DFT (PBEsol) gives Mg at the (10-13)[1-210] symmetric tilt grain boundary of hcp Ru (0.67 nm² per solute atom) (remark: the same calculation in r2SCAN missed its lab check) an E_seg at the most favorable segregation site, relative to a substitutional site in bulk Ru (negative if bound) of -0.68 eV.